Simulation summary

Within r2SCAN meta-GGA, zinc-blende SiC (uniaxial strain ε = +1.5% along [110]) is found to have a theoretical E_gap of 1.59 eV. In the lab, unstrained SiC (beta, F-43m) shows a band gap of 2.4 eV.